{"formula": "marcasite-type ruthenium diarsenide", "case": "(100) face, film thickness 13.6 Å", "xc": "r²SCAN+rVV10", "workfunction [eV]": 4.88}
{"formula": "Cu2ZrP2", "sg": "P-3m1", "case": "(0001) face, film thickness 6.1 Å", "xc": "PBEsol", "workfunction [eV]": 4.39}